Computed values

Calculations on ZnSiAsP [I2_12_12_1] with hybrid DFT (HSE06) yield a lattice thermal conductivity along a at 300 K by the Boltzmann equation in HSE06 of 20.10 W/(m K), a lattice thermal conductivity along b at 300 K by the Boltzmann equation in HSE06 of 19.93 W/(m K), a lattice thermal conductivity along c at 300 K by the Boltzmann equation in HSE06 of 19.12 W/(m K), a free path beyond which half of the heat is carried at 300 K by the Boltzmann equation in HSE06 of 336.3 nm, a mean lattice thermal conductivity with one isotope of each element at 300 K by the Boltzmann equation in HSE06 of 20.38 W/(m K) and a share of the heat-carrying phonons' scattering that is by four-phonon collisions at 300 K by the Boltzmann equation in HSE06 of 7.0 %. With Boltzmann equation in the hybrid HSE06, we obtain for ilmenite-type ZnTiO3 [R-3] a share of the lattice thermal conductivity that is tunnelling between modes at 300 K by the Boltzmann equation in HSE06 of 10.88 %, a ratio of the lattice thermal conductivity in HSE06 at 300 K in the best direction to that in the worst of 1.29, a lattice thermal conductivity in HSE06 at 300 K in the worst direction of 4.62 W/(m K), a mean width of the phonons, as a share of their frequency, in HSE06 at 300 K of 3.5 % and a mean lattice thermal conductivity at 300 K by the Boltzmann equation in HSE06 of 5.53 W/(m K). With at 0 K, r²SCAN+rVV10, we obtain for Nb3TeI7 [R3m] a largest clamped Pockels coefficient r of 11.51 pm/V, a largest clamped n³r of 155.3 pm/V and a clamped n³r over the permittivity along the field in the best direction of 26.40 pm/V. With DFT (r2SCAN), we obtain for the (20-1) surface of Ni7PtGe8 [P-1] (no spin) a surface energy of 1.4 J/m². Calculations on CdAlSbTe [R3m] with HSEsol yield a theoretical least direct gap of 1.81 eV, a theoretical band gap with spin-orbit coupling of 1.54 eV, a density of 5.20 g/cm³ and an energy above competing phases of 15 meV/atom. With DFT (r2SCAN), we obtain for the (101) surface of Ca3Nb2O8 [I4_1/a] a surface energy of 0.8 J/m². Calculations on the (101) surface of Fe5Co [Cmmm] with DFT (r2SCAN) yield a work function of 4.1 eV. With DFT (PBEsol), we obtain for CuAs [P6_3/mmc] a logarithmic mean energy of the phonons that couple of 11.3 meV, a London penetration depth without defects of 33 nm, a coherence length without defects of 205 nm, a spread of the superconducting gap over the Fermi surface of 37 % and a product of λ and the phonons' mean square energy of 138 meV². Calculations on Bi3InSe6 [R3m] with AMSET without the carriers' screening of phonons (r²SCAN's bands fitted to HSE06's, with spin-orbit coupling) yield a share of polar phonons in the pure crystal's scattering of electrons at 600 K of 92 %, a ratio of the best axis's peak power factor with electrons at 600 K by AMSET to the worst axis's at that doping of 1000, a peak power factor with electrons at 600 K by AMSET along the best axis of 5.1 μW/(cm K²), a conductivity with 10¹⁹ electrons per cm³ at 600 K by AMSET of 124 S/cm and a mobility with 10¹⁹ electrons per cm³ at 600 K by AMSET of 74 cm²/(V s). With r²SCAN+rVV10, we obtain for ZnBe2Se3 [Cmc2_1] a shear modulus of 45 GPa and a Young's modulus of 113 GPa. Calculations on GeSi2O6 [C2] (temperature: 300) with Boltzmann equation in r²SCAN yield a mean lattice thermal conductivity in r2SCAN at 300 K of 6.64 W/(m K), a lattice thermal conductivity in its worst direction at 300 K by the Boltzmann equation in r2SCAN of 4.77 W/(m K), a ratio of the best direction's lattice thermal conductivity to the worst's at 300 K by the Boltzmann equation in r2SCAN of 2.04, a mean width of the phonons, as a share of their frequency, at 300 K by the Boltzmann equation in r2SCAN of 1.70 % and a share of the lattice thermal conductivity that is tunnelling between modes at 300 K by the Boltzmann equation in r2SCAN of 3.71 %. With DFT (r2SCAN), we obtain for the (100) surface of Sc2SiS [I4_1/amd] a work function of 4.1 eV.